Simulation summary

- Cs2TlIrCl6 [Fm-3m]: r²SCAN shifted to the HSE06 gap+SOC refractive index in the long-wavelength limit 1.98, clamped-ion dielectric permittivity ε(∞) 3.92, real refractive index (589 nm) 2.06, νd 15, photon energy hν at the 1 per micron onset of direct absorption 3.46 eV, computed absorption onset energy minus bandgap 0.64 eV